(101)-oriented anatase-phase TiO2 with HF adsorbed on its previously bare surface at an areal density of 5.2 nm⁻², surface unit cell of 1.16 nm²
functional: HSE06//r2SCAN+rVV10
shift of the vacuum level from the unmodified surface (against the potential deep in the slab): 0.30 eV

Al on an interfacial Si site (coincidence interface, Si-terminated CoSi2(111) / β-Si3N4(0001)), Si replaced by a solute atom 0.7 Å from the interface, coverage one solute per 0.49 nm², 4 and 1 surface cells matched, relative rotation 0°, Si3N4 strained -1.2% and -1.2%
functional: r²SCAN
remark: not checked against measurements; an idealized interface, with no sites tried inside the Si3N4
segregation energy from a substitutional site in bulk CoSi2 (negative if bound): -0.34 eV

bare MgO(100) surface, surface O atom (bonded to H and 5 Mg; donating an H bond to F; 0.1 Å above the adsorbate-free surface's top heavy atom) beside reacted HF (split into F (on Mg) and H (on O)), coverage = 0.71/nm2
functional: PBEsol ΔSCF on r2SCAN+rVV10 geometries
remark: its lab check passed, but had no case like this; other products may be lower
core-level O 1s binding energy (from the vacuum level of the adsorbate-free surface, calibrated to one measured line): 535.75 eV
core-level O 1s binding-energy shift (relative to the substrate's own line): 1.71 eV

gas-phase dissociative attachment (e + GaH3(NH3) → NH3 + GaH3⁻)
functional: ωB97M-V//ωB97X-D3(BJ)
remark: not checked against measurements
thermochemical threshold energy at 0 K: 0.55 eV

CCCCC(ads) on PtSi(011) (b < a < c setting) with outermost Si layer
functional: rev-vdW-DF2
shortest bond from adsorbate C to surface Si: 1.81 Å
longest C-C bond length within the adsorbate: 1.36 Å

alpha-Sb2Te3, Zn_{Sb}
functional: HSE
remark: this method missed its lab check
highest stable charge: 0.00 e
lowest stable charge: -1 e

third transition state in the aqueous cleavage of the Si-N bond of SiH(NH2)2-NHSiH3 (a cluster model of hydrogen-rich nitride or polysilazane) by acid hydrolysis with H3O⁺, 3 further explicit waters, etchant at 1 mol/L, associative path; at this point: 2 H transfers
functional: B3LYP-D4/C-PCM
Si-N distance (bond to the leaving group): 1.738 Å
magnitude of the imaginary frequency: 379 cm-1

Sb substituting for Si at the coherent interface of C54 TiSi2(001) with O-terminated α-quartz SiO2(0001), substituting on the most open Si site, one solute atom per 0.59 nm², matched at 1:1 surface cells, rotated by 0.1°, SiO2 strained by -2.9% and -3.4%, with a the shortest axis and c the longest
functional: r²SCAN
remark: not checked against measurements; an idealized interface, with no sites tried inside the SiO2
segregation energy from a substitutional site in bulk TiSi2 (negative if bound): -1.07 eV

a-Si3N4 with 4.3 NH2/nm² and 4.3 NH/nm², reaction Ru(chd)(CO)3 → Ru(chd)(CO)2* + CO (Ru(chd)(CO)3 = tricarbonyl(1,3-cyclohexadiene)ruthenium) at a full inhibitor layer of acetic acid (bound by AcOH + NH2* → C2H3O2* + NH3; 4.3 per nm²), less one molecule per cell,, surface cell area 1.16 nm², p = 10 Pa
functional: transition-state theory on HSE06-D3(BJ)//r2SCAN+rVV10
remark: not checked against measurements; its edge-sharing tetrahedra may be unusually reactive; one patch of a glass that a learned potential made; the slab has a lower form; with estimated vibrations
Arrhenius activation energy of desorption of the gaseous product (250 °C): 0.20 eV
log10 of the rate constant of desorption of the gaseous product in s⁻¹ (250 °C): 12.1

aqueous cleavage of the Ge-H bond of GeH(GeH3)2-H (a cluster model of germanium) by water (helped by ethylenediamine), extra explicit waters: 3, etchant: 1 M, mechanism: associative
functional: PBE0-D3(BJ)/SMD//B3LYP-D4
remark: this method missed its lab check; in ωB97M-V/SMD it lies below a neighboring minimum, so is no barrier from that side
Gibbs energy of the third transition state relative to the separated reactants (H transfer, 25 °C): 123.2 kJ/mol

OH⁻ attack on a Ge(OH)2F-OGe(OH)3 cluster representing GeO2 with Ge–O bond rupture in aqueous medium, extra explicit waters: 3, etchant: 1 M, mechanism: associative
functional: PBE0-D3(BJ)/SMD//B3LYP-D4
remark: this method missed its lab check
Gibbs energy barrier at 25 °C (largest rise from the reactants or any minimum reached first): 50.4 kJ/mol
log10 of the Eyring rate per bond in s⁻¹ (25 °C, 1 mol/L of etchant): 4.0

a-In–Ga–Zn–O with cation ratio In:Ga:Zn = 3:1:1, In atom (with a share of the trapped electrons; neighbours O at 2.19, 2.20, 2.23 and 2.24 Å; nearest metal In at 2.99 Å; 1.92 Å from the defect) at an O vacancy holding one H (charge -1; as H on metal; the missing O was bonded to 3 In; nearest metals In at 1.8 Å, In at 1.9 Å, In at 2.1 Å, Ga at 3.5 Å and In at 3.7 Å)
functional: LAK ΔSCF on r2SCAN geometries
remark: not checked against measurements; a learned potential made the glass; it may ionize in a larger cell; metals trap two of the electrons, and in HSE06 such forms are almost never as stable as charge +1; without the cell's charged background, about 0.2 eV higher per unit of positive charge
core-level In 3d binding-energy shift (relative to its element's mean in the defect-free film): -0.48 eV

a-MoO3 with 4.1 OH/nm² (Mo native oxide model), reaction O-H* + HfCp2Me2 → O-Hf(C5H5)Me2* + CpH (HfCp2Me2 = bis(cyclopentadienyl)dimethylhafnium), 1.46 nm² surface unit cell
functional: rev-vdW-DF2//r2SCAN+rVV10
remark: r2SCAN+rVV10 missed its lab check on barriers; from a constrained structure, not a true saddle; one patch of a glass that a learned potential made
activation barrier (from the adsorbed state): 0.92 eV
transition-state energy (relative to the separated reactants): 0.14 eV

the reaction CHNH2* → CNH2* + H* on Si-terminated ZrSi2(021) (axes c < a < b)
functional: optB88-vdW//rev-vdW-DF2
remark: not checked against measurements
reaction energy (each species adsorbed separately): 0.27 eV

pristine Pt(111), reaction MoCl5 → MoCl4* + Cl* at a full inhibitor layer of trimethoxy(propyl)silane (bound by Si(nPr)(OMe)3 → SiC6H15O3* + ½ H2; 1.8 per nm²), less one molecule per cell,, 1.67 nm² surface unit cell
functional: r2SCAN+rVV10
remark: not checked against measurements
transition-state energy (relative to the separated reactants): -3.49 eV
activation barrier (from the adsorbed state): 0.20 eV
shift of the transition-state energy by the inhibitor (inhibited less uninhibited surface, each at its best site): -0.39 eV
reaction energy (from the separated reactants to the adsorbed products): -3.69 eV

a 4-atom Cu cluster on bare TaC(100), lowest form found, unreacted with the surface
functional: r2SCAN+rVV10
remark: this method missed its lab check
binding energy per atom against isolated adatoms (positive if bound): 0.77 eV
energy to detach one atom as an isolated adatom: 0.99 eV
energy per atom relative to the bulk metal: 0.82 eV
binding energy per atom against free atoms (positive if bound): 3.32 eV
energy to split into adsorbed clusters of 2 and 2 atoms: 0.79 eV

Rh(CH2CHCH2)(CO)2* + H* → Rh(CO)2* + CH3CHCH2* on Rh(211)
functional: r2SCAN+rVV10//rev-vdW-DF2
remark: the same calculation in rev-vdW-DF2 missed its lab check; the saddle is only one stage's, and another may be higher; DFT didn't follow the whole path; the slab's lower magnetic state isn't used
activation barrier from the separately adsorbed reactants: 1.04 eV

amorphous indium-gallium oxide (3:1 In:Ga), O atom (of a hydroxyl; neighbours Ga at 1.93 Å (which has 4 O), In at 2.23 Å (6 O); H at 0.980 Å; 0.98 Å from the defect) at interstitial H (charge +1; as a hydroxyl; nearest metals Ga at 2.5 Å, In at 2.7 Å, Ga at 2.9 Å, Ga at 3.2 Å and In at 3.2 Å), broadened by 1 eV, energy scale aligned to the experimental peak of ZnO
functional: r2SCAN with a full core hole
remark: such values missed their lab check; a learned potential made the glass
onset of the O K-edge absorption (where the cross-section reaches 0.25 Mb): 533.84 eV
centroid of the O K-edge absorption (over 528 to 548 eV): 539.20 eV
peak energy of the O K-edge absorption (the only peak): 536.6 eV

freestanding HfO2 membrane with (101) faces and 6 cation layers, derived from the tetragonal P42/nmc polymorph, Miller indices referred to a 3.6 × 3.6 × 5.2 Å cell, 2 H2O adsorbed per 45 Å² surface cell on each side
functional: r2SCAN+rVV10
remark: not checked against measurements; sensitive to the arrangement of H; the k-mesh can miss a band edge
ionisation energy (face with the higher vacuum level): 6.93 eV
ionisation energy (face with the lower vacuum level): 6.85 eV
electron affinity (face with the higher vacuum level): 2.21 eV
electron affinity (face with the lower vacuum level): 2.13 eV
calculated band gap (counting any surface states): 4.7 eV

bare TiSi2 (001) substrate (C54 phase), surface Ti atom (bonded to H and 8 Si; level with the adsorbate-free surface's top heavy atom) beside intact adsorbed SiH2Cl2, coverage = 0.64/nm2
functional: RPBE ΔSCF on r2SCAN+rVV10 geometries
remark: its lab check passed, but had no case like this; the thin slab distorts; the surface is metastable, as it has a lower form; its calibration, in a metal, may not carry over; at best metastable, as a reacted form is lower
core-level Ti 2p3/2 binding energy (from the Fermi level, calibrated to one measured line): 453.91 eV

bare Ir(111) surface, Ga atom (in Cl2Ga; bonded to 2 Cl, and to 2 Ir of the surface) of reacted GaCl3 (split into Cl2Ga (on Ir) and Cl (on Ir)), coverage = 0.98/nm2
functional: r2SCAN on r2SCAN+rVV10 geometries
remark: other products may be lower
Bader charge of Ga (ground state): 1.13 e
Bader charge of Ga (with the core hole, counting its charge): 1.14 e
adsorbate's gain of Bader electrons with the core hole (which overstates the charge transfer): 0.94

melt-quenched amorphous InGaZnO4 (quench rate 270 K/ps), Zn atom (bonded to 4 O; 3.85 Å from the defect) at interstitial H (charge -1; as H on metal; nearest metals Ga at 1.7 Å, Ga at 1.8 Å, Ga at 2.5 Å, In at 2.8 Å and Ga at 3.2 Å)
functional: r²SCAN
remark: such values missed their lab check; a learned potential made the glass; usually not the lowest form at this charge; includes a lasting rearrangement of the glass
quadrupole coupling C_Q of ⁶⁷Zn: -32.2 MHz
field-gradient asymmetry η: 0.51

Ba1 Hg2 Tl2 (P42/mnm, no. 136), r2SCAN-relaxed structure
functional: HSE06 + Boltzmann transport with a constant mean free path
remark: the same calculation in r2SCAN missed its lab check; the mean Hall coefficient's sign depends on the scattering that is assumed
ordinary weak-field Hall coefficient at 295 K (negative if electron-like) (field along a): -6.18 ×10⁻¹⁰ m³/C
ordinary weak-field Hall coefficient at 295 K (negative if electron-like) (field along c): 9.44 ×10⁻¹⁰ m³/C
ordinary weak-field Hall coefficient at 295 K (negative if electron-like) (averaged over directions): -0.970 ×10⁻¹⁰ m³/C

Ni_3/α-cristobalite SiO2(101) with 4.9 single Si–OH groups per nm², most stable three-dimensional or standing geometry
functional: r2SCAN+rVV10
shortest Ni-Ni distance within the cluster: 2.14 Å
shortest distance to a surface O atom: 1.97 Å
net Bader charge on the cluster: 0.11 e
net Hirshfeld spin moment on the cluster: 2.1 μB
adhesion energy against the free cluster frozen in this shape (positive if bound): 1.92 eV